Computed values

crystal	case	method	remark	indium-115 quadrupolar coupling C_Q [MHz]	electric field gradient asymmetry parameter
a-InGaZnO4 obtained at a quenching rate of 3 K ps⁻¹	In atom (bonded to 6 O; 2.77 Å from the defect) at interstitial H (charge +1; as a hydroxyl; nearest metals Zn at 2.4 Å, In at 2.6 Å, In at 2.7 Å, In at 2.8 Å and In at 2.8 Å)	r2SCAN	such values missed their lab check, which had only other elements; a learned potential made the glass	-204	0.24